At the SevenNet-l3i5 (machine-learned potential) level, tetragonal Ir3 Mo1 Ti4 [#123] shows a lowest zone-centre optic mode frequency (negative when imaginary) of 58.98 1/cm.

According to PET-OMat-S (machine-learned potential), ScCu2In [Fm-3m] (on the lattice of GdCu2In) (remark: without LO-TO splitting) has a highest-frequency Γ mode without LO–TO splitting of 176 1/cm.

According to GGA-PBEsol, trigonal Fr1 Li3 S2 [#164] has a computed minimum direct band gap of 2.702 eV.

According to GGA-PBEsol, BaAg2SiTe3Se [Cm] has a lattice parameter along the a axis of 8.723 Å, a lattice constant b of 10.47 Å, a lattice constant c of 6.620 Å, a mass density of 5.964 g/cm3, a mean NN distance of 2.616 Å and a lattice parameter β (conventional cell) of 129.1 deg.

At the AM05 level, trigonal Al3 Ru1 Ti2 [#156] shows a formation energy from the elements of -0.18 eV atom⁻¹.

At the GGA-PBEsol level, orthorhombic Al3 As2 Sb1 [#44] shows a G_Hill of 35.61 GPa, a Hill Young's modulus EH of 90.32 GPa, a Poisson's ratio from the Hill-averaged bulk and shear moduli of 0.268, a Vickers hardness (empirical model) of 5.377 GPa and a polycrystalline longitudinal sound velocity of 5.344 km/s.

According to GGA-PBEsol, orthorhombic Li2 S1 Se2 Sn1 [#44] has a formation energy from the elements of -0.82 eV atom⁻¹.

According to r²SCAN, TiNbGaAl [Pmmm] (+1% biaxial strain in the (100) plane) has a V/N of 16.1 Å3/atom.

At the SevenNet-l3i5 (machine-learned potential) level, tetragonal Al1 Cu1 S4 Sn1 [#82] shows a formation energy from the elements of -0.62 eV atom⁻¹.

At the vdW-DF3-opt2 level, tetragonal Al2 Pt2 Ta1 V1 [#115] (remark: without LO-TO splitting) shows a highest-frequency Γ mode without LO–TO splitting of 335 1/cm.

According to GGA-PBEsol, Y6BiO12 [R-3] (-3% biaxial strain in the (11-20) plane) has a lowest zone-centre optic mode frequency (negative when imaginary) of 117.4 1/cm.

According to M08-HX, MnGa2S2Se2 [P1] has a magnetic moment of 0.71 μB/atom.

At the SCAN level, SbRh3 [Pm-3m] (-2.4% biaxial strain in the (001) plane) shows a N(E) within ~0.2 eV of EF of 0.456 states/eV per atom, an average Fermi velocity of 3.782 10⁵ m/s, a total energy per atom referenced to zero strain of 23.70 meV per atom and a mean in-plane stress σ∥ (positive = tensile) of -9.541 GPa.

According to HSE, Co4SbAs3S4 [P1] has a mean nearest-neighbour (NN) distance of antimony for a coordination number of 4 of 2.433 Å.

According to GGA-PBEsol, tetragonal Ag3 Ba1 Pb1 [#107] has a lowest zone-centre optic mode frequency (negative when imaginary) of -31.00 1/cm.

According to GGA-PBEsol, monoclinic Br1 I3 Pd2 Te2 [#6] has a N(E) within ~0.4 eV of EF of 0.213 states/eV per atom.

At the GAM level, tetragonal In3 Na1 P2 Te2 [#115] (remark: doubtful: the gap is so narrow that the bands may be inverted) shows an average electron effective mass of 0.09 mₑ.

At the HSE level, tetragonal Ag1 Al4 Cu1 [#123] shows a B0 of 93 GPa.

According to PET-MAD-S 1.6+D3(BJ) (machine-learned potential), trigonal As5 In6 P1 [#156] has a G_Hill of 26.56 GPa, a Hill Young's modulus EH of 69.36 GPa, a second-order elastic constant C11 of 96.96 GPa, a second-order elastic constant C12 of 45.68 GPa, a second-order elastic constant C13 of 33.41 GPa and a second-order elastic constant C33 of 117.5 GPa.

According to HSE, tetragonal Ni1 Rh4 [#87] (pressure: 5 GPa) has a computed band gap of 0.00 eV.

According to PET-MAD-S 1.6 (machine-learned potential), tetragonal Cd3 Mg2 Te6 Zn1 [#115] (remark: without LO-TO splitting) has a highest-frequency Γ mode without LO–TO splitting of 291 1/cm.

At the HSE level, rocksaline MgMoN2 (biaxially strained by +1.5% in the (10-10) plane) shows a computed band gap of 1.26 eV.

At the r²SCAN+D3(BJ)-ATM level, hexagonal Cs1 Lu1 S2 [#194] (remark: without LO-TO splitting) shows a highest-frequency Γ mode without LO–TO splitting of 293 1/cm.

According to AM05+SOC, Tl2ZnSiTe4 [I-42m] (remark: doubtful: it includes the strain energy of another functional's geometry) has a formation energy from the elements of -0.22 eV atom⁻¹.